1. ordered W0.5Mo0.5O3 (space group Cmcm, No. 63), Cmcm-type order, 67% pairs of dissimilar atoms: SCAN (remark: doubtful: it includes the strain energy of another functional's geometry) energy per atom referenced to the Pmm2 atomic arrangement 1.462 meV per atom
2. ordered PbS0.5Se0.5 (space group R-3m, No. 166): PET-MAD-S 1.6 (machine-learned potential) energy per atom referenced to the Pmm2 atomic arrangement -6.667 meV per atom
3. Ba2ScTaO6 (space group P4/mmm), P4/mmm order with 33% unlike pairs: DFT (PBEsol) energy per atom referenced to the Pmm2 atomic arrangement 0.062 meV per atom
4. Nb2CN (space group Pmmm, No. 47), Pmmm atomic arrangement: r2SCAN meta-GGA (remark: doubtful: it includes the strain energy of another functional's geometry) energy per atom referenced to the Pmm2 atomic arrangement 25.42 meV per atom